According to PBE, LiHgB2C2 (P-3m1) has a volume of 10.8 Å³ per atom.
According to SCAN, the Hf-Ti compound Hf2Ti7 (Amm2) (+1% uniaxial strain parallel to [100]) has a density of states within about 0.2 eV of the Fermi level of 0.827 states/eV per atom.
According to MACE-MPA-0 (machine-learned potential), TaWTiN3 (tantalum tungsten titanium nitride) (P-6) has a bulk modulus of 291 GPa.
According to PBEsol, an ultrathin sheet of SnO (tin oxide) has an ionization potential of 5.54 eV.